First-principles data

Within GGA-PBE, Zn4GeSiO8 (I-4) is found to have a hole effective mass (harmonic mean over directions) of 2.802 m₀.
A sheet of BiSb3Se6 was studied in GLLB-SC (remark: doubtful), where its hole effective mass (harmonic mean over directions) equals 1.111 m₀.
Within GGA-PBE, Ag2TaNbO6 (R3) (at 6 gigapascals) is found to have a hole effective mass (harmonic mean over directions) of 1.861 m₀.
Within DFT-LDA, ordered Sn0.5Ge0.5O2 (P-421m) is found to have a hole effective mass (harmonic mean over directions) of 1.419 m₀.